{"compound": "Na2CePuTe4", "space_group": "P2/m, monoclinic", "method": "DFT-HSE06", "calculated E_g [eV]": 1.76}
{"compound": "K3Sr2NpS6", "space_group": "C2/m", "method": "r²SCAN+rVV10", "occupied S 3p band center relative to the valence band maximum [eV]": -1.57}
{"compound": "Sc4RuZn3", "space_group": "P4/mmm, tetragonal", "method": "DFT-r2SCAN", "distance between the nearest scandium and ruthenium atoms [Å]": 2.77, "distance between the nearest scandium and zinc atoms [Å]": 2.88}
{"compound": "Cu2CdSnTeSe3", "space_group": "Cm, monoclinic", "method": "DFT-HSE06", "calculated E_g^dir [eV]": 0.60, "calculated band gap in the presence of spin-orbit coupling [eV]": 0.50, "calculated direct gap E_g,dir with spin-orbit coupling included [eV]": 0.50}
{"compound": "La2ScZnO", "space_group": "P4/mmm, tetragonal", "method": "DFT-r2SCAN", "imaginary part of the interband dielectric function at 0.5 eV": 43, "imaginary part of the interband dielectric function at 0.75 eV": 33, "imaginary part of the interband dielectric function at 1 eV": 33, "imaginary part of the interband dielectric function at 1.25 eV": 25, "imaginary part of the interband dielectric function at 1.5 eV": 20, "imaginary part of the interband dielectric function at 2 eV": 24}
{"compound": "La4Au2O", "space_group": "Cmce", "method": "DFT-r2SCAN", "5d-projected electron count per La site in the occupied bands": 2.1, "centre of gravity of the occupied La 5d states with respect to the Fermi energy [eV]": -1.95, "4f-projected electron count per La site in the occupied bands": 0.2, "centre of gravity of the occupied La 4f states with respect to the Fermi energy [eV]": -2.59, "5d-projected electron count per Au site in the occupied bands": 9.5, "centre of gravity of the occupied Au 5d states with respect to the Fermi energy [eV]": -4.97}
{"compound": "Mn2Ni3Zn", "space_group": "P4/mmm", "method": "DFT-r2SCAN", "average interband contribution to Im(ε) in the 800–2500 nm range": 18}
{"compound": "LaIrCu", "space_group": "Imma", "method": "DFT-r2SCAN", "shear modulus μ [GPa]": 37.7, "Young's modulus (Y) [GPa]": 103, "lateral contraction ratio ν": 0.37, "density [g/cc]": 11.9, "bulk modulus (K) [GPa]": 129, "A_U": 0.87}
{"compound": "beta-arsenic tritelluride", "method": "r²SCAN+rVV10 shifted to the HSE06 gap", "refractive index at 589 nm (E ⊥ c)": 5.07, "index of refraction for c-polarized light (589 nm)": 6.07, "measured": "As2Te3 (phase not stated): refractive index 3.8 (film, wavelength 1-8 um)"}
{"compound": "WRh2Pt", "space_group": "Amm2, orthorhombic", "method": "DFT-r2SCAN", "E_f [eV/atom]": -0.27}
{"compound": "Ca3Ga4Ge2", "space_group": "C2/m, monoclinic", "method": "DFT-r2SCAN", "average net Bader charge per Ca atom [e]": 1.39, "average net Bader charge per Ga atom [e]": -0.49, "average net Bader charge per Ge atom [e]": -1.11}
{"compound": "CaScNpO6", "space_group": "P-31c, trigonal", "method": "DFT-r2SCAN", "2p-projected electron count per O site in the occupied bands": 4.7, "occupied O 2p band center relative to the valence band maximum [eV]": -2.01}
{"compound": "CrVO3", "space_group": "P1, triclinic", "method": "r²SCAN+U", "hole effective mass at 11° from the b axis [m₀]": 4.7, "hole mass 14° off the bc-plane normal [m₀]": 9.9}
{"compound": "alpha-yttrium sulfide fluoride", "method": "DFT-r2SCAN", "bandgap pressure coefficient α_P [meV/GPa]": -22.5, "calculated ∂E_g/∂(ln V) [eV]": 2.56, "calculated direct-gap volume deformation potential a_V [eV]": 2.56, "bulk modulus (K) [GPa]": 114}
{"compound": "VMnPd3", "space_group": "C2/c", "method": "DFT-r2SCAN", "principal EFG component V_zz at the V site [×10²¹ V/m²]": 0.81, "η of the EFG at V": 0.78, "magnitude of the V quadrupole coupling constant [MHz]": 1.02, "highest ν_NQR(V) [MHz]": 0.205, "principal EFG component V_zz at the Mn site [×10²¹ V/m²]": 0.95, "η of the EFG at Mn": 0.98}
{"compound": "CuAu14Sb", "space_group": "Amm2, orthorhombic", "method": "DFT-r2SCAN", "E_f [eV/atom]": 0.04}
{"compound": "SrGa2O4 (strontium gallate)", "space_group": "P21/c, monoclinic", "method": "DFT-r2SCAN", "electron DOS effective mass [m₀]": 0.38, "effective DOS N_c (T = 300 K) [cm⁻³]": 5.8e+18, "energy distance from the lowest conduction band to the next [eV]": 1.65, "effective mass of holes [m₀]": 20, "m_dh* [m₀]": 11, "valence band effective density of states N_v at room temperature [cm⁻³]": 9.1e+20}
{"compound": "LaTaN2", "space_group": "Pnma", "method": "DFT-r2SCAN", "DOS at E_F with SOC [per eV per atom]": 0.27, "atomization energy per atom with SOC [eV/atom]": 6.69}
{"compound": "NaCuPO4", "space_group": "P212121, orthorhombic", "method": "DFT-r2SCAN", "energy offset ΔE to the next same-spin valence band [eV]": 0.00}
{"compound": "Y2ScInC", "space_group": "P4/mmm, tetragonal", "method": "DFT-r2SCAN", "Drude plasma frequency [eV]": 0.79, "square root of the mean-square Fermi velocity [×10⁵ m/s]": 2.70, "ρ·λ [×10⁻¹⁶ Ω m²]": 227, "ħω_p,min [eV]": 0.63, "maximum plasma frequency [eV]": 1.03, "ρλ product along the best axis [×10⁻¹⁶ Ω m²]": 142}
{"compound": "C24H20O4PRe", "space_group": "I-4, tetragonal", "method": "DFT-HSE06", "calculated E_g^dir [eV]": 4.99, "calculated band gap in the presence of spin-orbit coupling [eV]": 4.89, "calculated direct gap E_g,dir with spin-orbit coupling included [eV]": 4.99}
{"compound": "La3Au2Ga9", "space_group": "Immm", "method": "DFT-r2SCAN", "5d-projected electron count per La site in the occupied bands": 2.3, "centre of gravity of the occupied La 5d states with respect to the Fermi energy [eV]": -2.62, "4f-projected electron count per La site in the occupied bands": 0.2, "centre of gravity of the occupied La 4f states with respect to the Fermi energy [eV]": -1.88, "5d-projected electron count per Au site in the occupied bands": 9.5, "centre of gravity of the occupied Au 5d states with respect to the Fermi energy [eV]": -5.22}
{"compound": "Ra3MgNb2O9", "space_group": "P-3m1, trigonal", "method": "DFT-r2SCAN", "bandgap (r2SCAN, SOC not included) [eV]": 3.33}
{"compound": "WMoRuPt", "space_group": "Pmmm, orthorhombic", "method": "DFT-r2SCAN", "distance between the nearest ruthenium and platinum atoms [Å]": 2.75, "distance between the nearest tungsten and molybdenum atoms [Å]": 2.75}
{"compound": "Ba3Si23", "space_group": "Pm-3n, cubic", "method": "DFT-r2SCAN", "remark": "metallic, and in good metals electrons carry most of the heat", "B/G": 1.59, "speed of longitudinal sound waves [km s⁻¹]": 6.91, "v_t [km s⁻¹]": 4.04, "Debye sound velocity v_D [km s⁻¹]": 4.48, "Debye temperature [K]": 485, "κ_min [W/mK]": 1.1}
{"compound": "CmTaO4", "space_group": "C2/c, monoclinic", "method": "DFT-r2SCAN", "electron effective mass at 15° from the c axis [m₀]": 1.7, "electron mass parallel to the b-axis [m₀]": 2.8, "conduction-band effective mass 15° off the bc-plane normal [m₀]": 3.0}
{"compound": "Pd8Ga2Sb", "space_group": "C2/m, monoclinic", "method": "DFT-r2SCAN", "distance between the nearest palladium and gallium atoms [Å]": 2.47, "distance between the nearest palladium and antimony atoms [Å]": 2.63}
{"compound": "Ra6Se5S", "space_group": "C2/m, monoclinic", "method": "r²SCAN+rVV10", "energy above the ground-state hull [meV/atom]": 3, "energy of cohesion [eV/atom]": 4.47, "density [g/cc]": 6.37, "heat of formation with spin-orbit effects included [eV/atom]": -2.255}
{"compound": "Hf3Ni4Sb2As2", "space_group": "I-42m, tetragonal", "method": "DFT-r2SCAN", "volume per atom [Å³/atom]": 18.5}
{"compound": "LaNi3", "space_group": "R-3m", "method": "DFT-r2SCAN", "unscreened free-electron (Drude) plasma energy [eV]": 4.41, "lowest unscreened intraband plasma energy over electric-field directions [eV]": 2.69, "lowest plasmon frequency [eV]": 8.84, "plasmonic quality factor −ε_1/ε_2 at 633 nm": 0.07, "solar absorptivity of the opaque material [%]": 40, "luminous transmittance of a 10 nm thick film [%]": 26}
{"compound": "YMn2S4", "space_group": "P-1, triclinic", "method": "DFT-r2SCAN", "effective mass m_n* for electrons 3° away from the a axis [m₀]": 0.96, "electron effective mass m_e* at 6° to [01−1] [m₀]": 2.9, "electron effective mass m_e* at 29° to [1−1−1] [m₀]": 7.3}
{"compound": "cubic barium bismuthate", "space_group": "Fm-3m, cubic", "method": "DFT-r2SCAN", "mean Bader basin volume V_Bader of Ba [Å3]": 24.7, "mean Bader basin volume V_Bader of Bi [Å3]": 14.0, "mean Bader basin volume V_Bader of O [Å3]": 15.0}